First-principles data

Formula; Symmetry; Case; experiment; Theory; Remark; Result
In2GaAlO6; P-6m2; neutral Al-on-In antisite, 30-atom cell, from the pure elements; -; PBEsol; -; energy of formation -2.9 eV
GeSi4C; Imm2; neutral antisite Si on the Ge sublattice (SiGe), 30-atom cell; -; PBEsol; -; "mean outward relaxation of the nearest neighbours around the defect -0.078 angstrom; maximum host-atom displacement 0.086 angstrom"
HfTaNb4N6; Pm; neutral missing N atom (VN) (next to 5 Nb and 1 Ta), 24-atom cell, from the pure elements; -; r2SCAN; -; energy of formation 3.0 eV
hcp Pb; P63/mmc; (0001) surface, 14.9 Å film; Pb (Fm-3m): work function = 4.1 eV (photoelectric); SCAN; -; WF 3.9 eV
full-Heusler CrRu2Si; -; (110)-oriented surface, 6.2 Å film; -; PET-OMat-S (machine-learned potential); not the ground state; surface formation energy 2.4 J/m^2
MgZn3O4; I222; F at the O position (FO), under -1.5% of biaxial strain in the (100) plane, 1 in 16; -; PBE; -; "unit cell dimension a 4.545 angstrom; b 4.790 angstrom; c lattice constant 9.087 angstrom; mean dopant–neighbour distance over the 4 closest atoms 2.185 angstrom; change in average atomic volume 1.641 %"
thortveitite-type In2Ge2O7; C2/m; N substituting for O (site 2 of 3), 14.3% N; undoped In2Ge2O7 (C2/m): band gap = 4.43 eV; LDA; doubtful; computed largest energy gap near the Fermi level 0.446 eV
GeBi2Se4; R3m; sheet, 2 layers; -; r²SCAN+rVV10; doubtful: the k-mesh, or the interpolation on it, may be too coarse; WF 4.6 eV
B3BiAsSb; P3m1; Si at the As position (SiAs), 1 in 4; -; PBEsol; -; ΔE_sub 0.1 eV
PtSeTe; P3m1; neutral missing Te atom (VTe), 27-atom cell; -; PBEsol; -; density of states within about 0.4 eV of the Fermi energy 0.416 states/eV per atom
Ti2CoPtSi2; P21/m; -; -; PBE; -; computed energy gap 0.0 eV
InGaPAs; P3m1; -; -; RPBE; -; computed E_gap (HOMO-LUMO) 0.031 eV
Sb2Se2Te; R3m; two-dimensional crystal, 3 layers; -; HSE06@PBE; doubtful; EA 5.2 eV
PdNi2; I4/mmm; (101)-oriented surface, 5.2 Å film; -; PBE; -; "density of states within about 0.2 eV of the Fermi energy 1.864 states/eV per atom; near-E_F spin polarization -81.90 %; maximum spin magnetic moment on a single atom 0.836 Bohr magnetons"
RuNi; C2/m; (100)-oriented surface, 16.7 Å film; -; LDA; -; surface formation energy 2.8 J/m^2
CrB-type ScSi; -; (001)-oriented surface, 12.7 Å film; -; PBEsol; -; density of states within about 0.2 eV of the Fermi energy 0.655 states/eV per atom